Simulation summary

Mg-Zr-Rh compound MgZrRh2 in P63/mmc, (11-21)-oriented surface
functional: r²SCAN
work function: 3.91 eV

PdSb2(PO4)2(P2O7)2 in R-3
functional: HSE06
calculated least direct gap: 1.15 eV
calculated band gap with spin-orbit coupling: 1.04 eV

titanium vanadium oxide Ti2V2O9 in C2/m
functional: r2SCAN+rVV10
density: 3.60 g/cm³
energy above competing phases: 48 meV/atom
cohesive energy: 6.35 eV/atom

ZnGa3ON3 in P1
functional: r²SCAN
formation energy: -0.87 eV per atom